DFT results

r2SCAN molecular dynamics predicts that the recoil ejection of Si(OH)2 from the surface of siloxane-reconstructed bare α-quartz SiO2(0001) after addition of HF at 4.9 nm⁻² (kick along the outward normal to the group Si(OH)2 as a whole, which has 2 Si-O bonds to the surface and whose Si lies 1.32 Å below the highest atom, 1.44 nm² cell at 0 K, one trajectory after a recoil of 19.47 eV, the departing fragment being the kicked atoms with any ligands that hung on them, less any that have broken away) has a magnetization inside the outgoing fragment's atomic spheres at 110.17 fs of 0.00 μB, a magnetization inside the outgoing fragment's atomic spheres at 140.72 fs of 0.00 μB and a magnetization inside the outgoing fragment's atomic spheres at 176.39 fs of 0.00 μB.
r2SCAN molecular dynamics gives the recoil ejection of HfCl from the surface of hydroxylated monoclinic HfO2(001), with 7.6 bridging OH per nm², then modified (OH replaced by Cl: 0.9 per nm²) (kick along the outward normal to the group HfCl as a whole with ligands that it shared with its neighbours, which has 5 Hf-O and 1 Cl-Hf bonds to the surface and whose Hf lies 1.80 Å below the highest atom, 1.06 nm² cell at 0 K, one trajectory after a recoil of 18.21 eV, the departing fragment being the kicked atoms with any ligands that hung on them, less any that have broken away) (remark: may be off, as the trajectory didn't conserve energy well) a magnetization inside the outgoing fragment's atomic spheres at 13.3 fs of 0.00 μB, a magnetization inside the outgoing fragment's atomic spheres at 26.8 fs of 0.00 μB, a magnetization inside the outgoing fragment's atomic spheres at 41.8 fs of 0.00 μB, a magnetization inside the outgoing fragment's atomic spheres at 59.8 fs of 0.00 μB, a magnetization inside the outgoing fragment's atomic spheres at 80.8 fs of 0.00 μB and a magnetization inside the outgoing fragment's atomic spheres at 107.8 fs of 0.00 μB.
r2SCAN molecular dynamics predicts that the recoil ejection of Si from the surface of bare (0001) surface of β-Si3N4 in a reconstructed form (kick 25° from the outward normal at a random open azimuth to the Si atom, which has 3 Si-N bonds to the surface and lies 0.66 Å below the highest atom, 1.50 nm² cell at 0 K, one trajectory after a recoil of 19.74 eV, the departing fragment being the kicked atoms with any ligands that hung on them, less any that have broken away) has a magnetization inside the outgoing fragment's atomic spheres at 5.54 fs of 0.00 μB, a magnetization inside the outgoing fragment's atomic spheres at 10.6 fs of 0.25 μB, a magnetization inside the outgoing fragment's atomic spheres at 15.83 fs of 0.03 μB, a magnetization inside the outgoing fragment's atomic spheres at 21.36 fs of 0.03 μB, a magnetization inside the outgoing fragment's atomic spheres at 27.48 fs of 0.05 μB and a magnetization inside the outgoing fragment's atomic spheres at 34.59 fs of 0.14 μB.